r²SCAN predicts that an In atom (bonded to 5 O; 3.18 Å from the defect) at an O vacancy holding one H (charge -1; as H on metal; the missing O was bonded to 2 In and 1 Ga; nearest metals Ga at 1.7 Å, In at 1.8 Å, In at 2.2 Å, Ga at 3.3 Å and Zn at 3.5 Å) in amorphous InGaZnO4 (cooled at 3 K/ps) (remark: not checked against measurements; a learned potential made the glass; it may ionize in a larger cell; metals trap two of the electrons, and in HSE06 such forms are almost never as stable as charge +1; without the cell's charged background, about 0.2 eV higher per unit of positive charge; with the core hole its sign may differ) has a ΔEB(In 1s, initial state) with respect to the pristine-film In average of -0.32 eV and an initial-state contribution to the In 1s binding energy shift, referenced to the same atom with no defect present of -0.07 eV.